First-principles data

AcV3(BO3)4 (R3, #146)
functional: r²SCAN+U
Ac 6d orbital occupancy per atom: 1.0
VBM-referenced center of mass of the occupied Ac 6d partial DOS: -4.69 eV
Ac 5f orbital occupancy per atom: 0.4
VBM-referenced center of mass of the occupied Ac 5f partial DOS: -4.25 eV
V 3d orbital occupancy per atom: 3.1
VBM-referenced center of mass of the occupied V 3d partial DOS: -2.19 eV

SrRhGa4 (Pmma, #51)
functional: r²SCAN
Rh 4d orbital occupancy per atom: 8.4
occupied Rh 4d band centre relative to EF: -3.00 eV
Ga 4s orbital occupancy per atom: 1.2
occupied Ga 4s band centre relative to EF: -6.19 eV
Ga 4p orbital occupancy per atom: 2.2
occupied Ga 4p band centre relative to EF: -3.12 eV

CH5MnO4P (Pnma, #62)
functional: r²SCAN+rVV10
P 3p orbital occupancy per atom: 1.2
VBM-referenced center of mass of the occupied P 3p partial DOS: -6.75 eV
O 2p orbital occupancy per atom: 5.1
VBM-referenced center of mass of the occupied O 2p partial DOS: -4.93 eV

Ti20Ge9Sb3 (Pm)
functional: r²SCAN
Sb 5s orbital occupancy per atom: 1.5
occupied Sb 5s band centre relative to EF: -10.78 eV
Sb 5p orbital occupancy per atom: 3.7
occupied Sb 5p band centre relative to EF: -4.14 eV

BaMo6S8 (R-3)
functional: r²SCAN
Ba 5p orbital occupancy per atom: 6.0
occupied Ba 5p band centre relative to EF: -13.06 eV
Mo 4d orbital occupancy per atom: 5.1
occupied Mo 4d band centre relative to EF: -2.63 eV
S 3p orbital occupancy per atom: 4.6
occupied S 3p band centre relative to EF: -3.69 eV

RaTcH9 (P63/mmc, #194)
functional: r²SCAN
Tc 4d orbital occupancy per atom: 6.1
VBM-referenced center of mass of the occupied Tc 4d partial DOS: -1.65 eV
H 1s orbital occupancy per atom: 1.2
VBM-referenced center of mass of the occupied H 1s partial DOS: -1.57 eV

W2Ni3Si Laves phase
functional: r²SCAN
W 5d orbital occupancy per atom: 5.1
occupied W 5d band centre relative to EF: -2.72 eV
Ni 3d orbital occupancy per atom: 8.8
occupied Ni 3d band centre relative to EF: -2.62 eV
Si 3p orbital occupancy per atom: 3.1
occupied Si 3p band centre relative to EF: -4.91 eV

BaNi (Cmcm, #63)
functional: r²SCAN
Ba 5p orbital occupancy per atom: 6.0
occupied Ba 5p band centre relative to EF: -14.10 eV
Ni 3d orbital occupancy per atom: 9.1
occupied Ni 3d band centre relative to EF: -1.65 eV

GdY3O6 (C2, #5)
functional: r²SCAN
Gd 5d orbital occupancy per atom: 1.2
VBM-referenced center of mass of the occupied Gd 5d partial DOS: -2.02 eV
Gd 4f orbital occupancy per atom: 7.1
VBM-referenced center of mass of the occupied Gd 4f partial DOS: -1.75 eV
Y 4d orbital occupancy per atom: 1.2
VBM-referenced center of mass of the occupied Y 4d partial DOS: -2.01 eV

LaNi2Al (Pmma, #51)
functional: r²SCAN
La 5d orbital occupancy per atom: 2.4
occupied La 5d band centre relative to EF: -2.50 eV
La 4f orbital occupancy per atom: 0.2
occupied La 4f band centre relative to EF: -1.67 eV
Ni 3d orbital occupancy per atom: 8.9
occupied Ni 3d band centre relative to EF: -1.93 eV

Pt3SnBi2 (Cmcm)
functional: r²SCAN
Pt 5d orbital occupancy per atom: 9.1
occupied Pt 5d band centre relative to EF: -3.47 eV
Sn 5s orbital occupancy per atom: 1.5
occupied Sn 5s band centre relative to EF: -7.73 eV
Sn 5p orbital occupancy per atom: 2.5
occupied Sn 5p band centre relative to EF: -3.84 eV

Ce2YN3 (Immm, #71)
functional: r²SCAN
N 2p orbital occupancy per atom: 4.0
occupied N 2p band centre relative to EF: -2.98 eV

Ba2Lu(BO3)2Cl (P21/m)
functional: r²SCAN
B 2p orbital occupancy per atom: 1.1
VBM-referenced center of mass of the occupied B 2p partial DOS: -4.13 eV
O 2p orbital occupancy per atom: 5.0
VBM-referenced center of mass of the occupied O 2p partial DOS: -2.47 eV
Cl 3p orbital occupancy per atom: 5.8
VBM-referenced center of mass of the occupied Cl 3p partial DOS: -2.17 eV

BaCu2(PO4)2·H2O (P212121, #19)
functional: r²SCAN+U
P 3p orbital occupancy per atom: 1.1
VBM-referenced center of mass of the occupied P 3p partial DOS: -5.06 eV
O 2p orbital occupancy per atom: 5.1
VBM-referenced center of mass of the occupied O 2p partial DOS: -3.06 eV

K3YPu2Te6 (C2/m, #12)
functional: r²SCAN+rVV10
K 3p orbital occupancy per atom: 6.0
VBM-referenced center of mass of the occupied K 3p partial DOS: -13.88 eV
Y 4d orbital occupancy per atom: 1.8
Pu 6d orbital occupancy per atom: 2.1
Pu 5f orbital occupancy per atom: 5.3
VBM-referenced center of mass of the occupied Pu 5f partial DOS: -0.60 eV

VNiRuRh (Pmmm)
functional: r²SCAN
Rh 4d orbital occupancy per atom: 8.2
occupied Rh 4d band centre relative to EF: -3.44 eV

Ba3Mn2S7 (I4/mmm, #139)
functional: r²SCAN
Ba 5p orbital occupancy per atom: 6.0
occupied Ba 5p band centre relative to EF: -12.05 eV
Mn 3d orbital occupancy per atom: 5.3
occupied Mn 3d band centre relative to EF: -3.25 eV
S 3p orbital occupancy per atom: 5.0
occupied S 3p band centre relative to EF: -2.15 eV

C16H17NSi (P21/m, #11)
functional: r²SCAN+rVV10
C 2p orbital occupancy per atom: 3.0
VBM-referenced center of mass of the occupied C 2p partial DOS: -4.35 eV

BaCd(SeO3)2 (Pnma)
functional: r²SCAN
O 2p orbital occupancy per atom: 5.0
VBM-referenced center of mass of the occupied O 2p partial DOS: -2.52 eV

MgNiPdIn (F-43m, #216)
functional: r²SCAN
In 5p orbital occupancy per atom: 2.8
occupied In 5p band centre relative to EF: -3.31 eV

SrLa3Ga2 (Pmc21, #26)
functional: r²SCAN
Ga 4p orbital occupancy per atom: 2.4
occupied Ga 4p band centre relative to EF: -1.22 eV

Ba3CuSb2O9 (C2/m, #12)
functional: r²SCAN+U
Sb 5p orbital occupancy per atom: 1.1
VBM-referenced center of mass of the occupied Sb 5p partial DOS: -4.76 eV
O 2p orbital occupancy per atom: 5.2
VBM-referenced center of mass of the occupied O 2p partial DOS: -2.07 eV

MnWMoO6 (Pc, #7)
functional: r²SCAN+U
Mn 3d orbital occupancy per atom: 5.1
VBM-referenced center of mass of the occupied Mn 3d partial DOS: -2.52 eV
W 5d orbital occupancy per atom: 3.0
VBM-referenced center of mass of the occupied W 5d partial DOS: -5.79 eV
Mo 4d orbital occupancy per atom: 3.7
VBM-referenced center of mass of the occupied Mo 4d partial DOS: -3.93 eV

Sc3S2 (R-3m, #166)
functional: r²SCAN
Sc 3d orbital occupancy per atom: 1.9
occupied Sc 3d band centre relative to EF: -2.52 eV
S 3p orbital occupancy per atom: 4.8
occupied S 3p band centre relative to EF: -5.53 eV

Zr6NiSn2 (P-62m, #189)
functional: r²SCAN
Sn 5p orbital occupancy per atom: 3.0
occupied Sn 5p band centre relative to EF: -2.59 eV

Ba2SrBi6Ta6O27 (Immm, #71)
functional: r²SCAN
Ta 5d orbital occupancy per atom: 2.4
VBM-referenced center of mass of the occupied Ta 5d partial DOS: -3.82 eV
O 2p orbital occupancy per atom: 5.0
VBM-referenced center of mass of the occupied O 2p partial DOS: -2.49 eV

CaLaSn2 (Amm2, #38)
functional: r²SCAN
La 5d orbital occupancy per atom: 2.3
occupied La 5d band centre relative to EF: -1.84 eV
La 4f orbital occupancy per atom: 0.1
occupied La 4f band centre relative to EF: -1.48 eV
Sn 5s orbital occupancy per atom: 1.5
occupied Sn 5s band centre relative to EF: -7.41 eV

Al(OH)2Cl·2H2O (C2/c, #15)
functional: r²SCAN+rVV10
Cl 3p orbital occupancy per atom: 5.6
VBM-referenced center of mass of the occupied Cl 3p partial DOS: -0.54 eV

Y2PdTe (R3m, #160)
functional: r²SCAN+rVV10
Y 4d orbital occupancy per atom: 1.9
occupied Y 4d band centre relative to EF: -2.63 eV
Pd 4d orbital occupancy per atom: 9.3
occupied Pd 4d band centre relative to EF: -3.81 eV
Te 5s orbital occupancy per atom: 1.7
occupied Te 5s band centre relative to EF: -12.07 eV

Zn2Ga6Al (R3)
functional: r²SCAN
Al 3p orbital occupancy per atom: 2.1
occupied Al 3p band centre relative to EF: -3.95 eV

TiRh5Ga2 (I4/mmm, #139)
functional: r²SCAN
Ga 4p orbital occupancy per atom: 2.1
occupied Ga 4p band centre relative to EF: -4.53 eV

Mg30MnFeO32 (Pmmm, #47)
functional: r²SCAN+U
Mn 3d orbital occupancy per atom: 5.2
VBM-referenced center of mass of the occupied Mn 3d partial DOS: -2.63 eV
Fe 3d orbital occupancy per atom: 6.2
VBM-referenced center of mass of the occupied Fe 3d partial DOS: -3.36 eV
O 2p orbital occupancy per atom: 5.5
VBM-referenced center of mass of the occupied O 2p partial DOS: -3.85 eV